The band of the antisymmetric deformation of CH3 bonded to Si (6 modes per cell) at the reacting site before the step O-SiMe3* + InMe3 → O-InMe2* + SiMe4 (earlier: SiMe3(NMe2) binds at O-H and loses NMe2 as HNMe2) on α-cristobalite SiO2(101) with a single-silanol density of 4.9 nm⁻² (1.6 nm² surface cell) was studied in r2SCAN+rVV10 (remark: such values missed their lab check in r2SCAN+rVV10), where its harmonic wavenumber (intensity-weighted mean) equals 1455 cm-1 and its harmonic wavenumber with D in place of H equals 1049 cm-1.